{"compound": "Ti5Se8", "space_group": "C2/m", "method": "r2SCAN+rVV10", "compression modulus [GPa]": 63}
{"compound": "PrAsO4", "space_group": "I41/amd", "method": "r2SCAN", "compression modulus [GPa]": 125}